- ZrSeSBr2 (P-1, no. 2): r2SCAN+rVV10 energy above the ground-state hull 11 meV per atom, cohesive energy E<sub>c</sub> 4.28 eV/atom, mass density 4.40 g/cm³
- BaLaMn<sub>2</sub>O<sub>6</sub> (P4/mmm): r2SCAN+U (remark: metallic, and in good metals electrons carry most of the heat) B/G 1.68, compressional wave velocity 6.84 km s⁻¹, shear wave velocity 3.94 km s⁻¹, average sound velocity 4.38 km s⁻¹, θ<sub>D</sub> 570 K, glass limit of κ<sub>lat</sub> 1.6 W/m·K